First-principles data

formula, case, method, average in-plane Young's modulus of the sheet [N/m]
HgSnS2, sheet, PET-MAD-S 1.6 (machine-learned potential), 30.48